{"formula": "Li₂CdZrF₈", "sg": "I4̄", "xc": "DFT-r2SCAN", "Li RMS displacement per axis at 298 K [Å]": 0.118, "Cd RMS displacement per axis at 298 K [Å]": 0.088, "Zr RMS displacement per axis at 298 K [Å]": 0.078, "F RMS displacement per axis at 298 K [Å]": 0.112}
{"formula": "Sr5Ge2N6", "sg": "C2/c", "xc": "DFT-r2SCAN", "Sr RMS displacement per axis at 298 K [Å]": 0.108, "Ge RMS displacement per axis at 298 K [Å]": 0.075, "N RMS displacement per axis at 298 K [Å]": 0.101}
{"formula": "CrAsSe", "sg": "P2₁3", "xc": "DFT-r2SCAN", "Cr RMS displacement per axis at 298 K [Å]": 0.071, "As RMS displacement per axis at 298 K [Å]": 0.074, "Se RMS displacement per axis at 298 K [Å]": 0.073}
{"formula": "CsCaP₃O₉", "sg": "Pnma", "xc": "DFT-r2SCAN", "Cs RMS displacement per axis at 298 K [Å]": 0.145, "Ca RMS displacement per axis at 298 K [Å]": 0.093, "P RMS displacement per axis at 298 K [Å]": 0.101, "O RMS displacement per axis at 298 K [Å]": 0.136}
{"formula": "Sr₂Bi₂O₅", "sg": "Pnma", "xc": "DFT-r2SCAN", "Sr RMS displacement per axis at 298 K [Å]": 0.092, "Bi RMS displacement per axis at 298 K [Å]": 0.092, "O RMS displacement per axis at 298 K [Å]": 0.113}
{"formula": "Tl₂Au₄S₃", "sg": "Pmmn", "xc": "DFT-r2SCAN", "Tl RMS displacement per axis at 298 K [Å]": 0.202, "Au RMS displacement per axis at 298 K [Å]": 0.141, "S RMS displacement per axis at 298 K [Å]": 0.156}
{"formula": "Bi₂OF₄", "sg": "C2/c", "xc": "r2SCAN+rVV10", "Bi RMS displacement per axis at 298 K [Å]": 0.089, "O RMS displacement per axis at 298 K [Å]": 0.089, "F RMS displacement per axis at 298 K [Å]": 0.122}
{"formula": "TaW3", "sg": "Fm-3m", "xc": "DFT-r2SCAN", "Ta RMS displacement per axis at 298 K [Å]": 0.047, "W RMS displacement per axis at 298 K [Å]": 0.047}